DFT results

1. Ta4N5 (I4/m, tetragonal), Bi substituting for Ta: r²SCAN q_Bader(Bi) 1.70 e, magnetic moment on the Bi atom 0 μB, relaxation volume 13.2 Å³, shortest Bi-N interatomic distance 2.25 Å
2. Bi atom occupying an Ir site in amorphous Ir45Ta55, mean over sites: r²SCAN (remark: a learned potential made the glass) QTAIM charge of Bi -0.12 e, atomic volume of Bi from Bader analysis 20.0 Å³, local magnetic moment of Bi 0 μB, distance from Bi to its nearest neighbor 2.67 Å
3. NbB2 (P6/mmm), Bi on B's site: r²SCAN q_Bader(Bi) -0.57 e, magnetic moment on the Bi atom 0 μB, relaxation volume 25.4 Å³, shortest Bi-B interatomic distance 2.16 Å, shortest Bi-Nb interatomic distance 2.69 Å
4. WSi2 (I4/mmm, tetragonal), Bi diffusion by exchange with a vacancy, on Si's site, paired with a vacancy of Si: r²SCAN QTAIM charge of Bi in the ground-state configuration -0.05 e, m_Bi, lowest-energy state 0 μB, defect relaxation volume in the ground state 10.2 Å³, shortest Bi-W distance in the lowest-energy state 2.68 Å, shortest Bi-Si distance in the lowest-energy state 2.83 Å
5. Bi_i in amorphous Ta4N5, relaxed from the largest voids, mean over sites: r²SCAN (remark: a learned potential made the glass) net Bader charge on Bi in the relaxed resting position -0.29 e, Bader atomic volume of Bi in the relaxed resting position 25.9 Å³, Bi magmom, relaxed site 0 μB, d_min(Bi–X) at rest, X = any neighbouring atom 2.68 Å
6. an extra Bi atom in amorphous Ru50Zr50, relaxed from the largest voids, mean over sites: r²SCAN (remark: a learned potential made the glass) electrons lost by Bi at the lowest-barrier hop's transition state (Bader analysis) -0.94 e, Bader atomic volume of Bi at the saddle point of the lowest-barrier jump 28.6 Å³, m_Bi at the transition state (TS) of the lowest-barrier hop 0 μB, d_min(Bi–X), X = any atom, at the lowest-energy-barrier saddle point 2.72 Å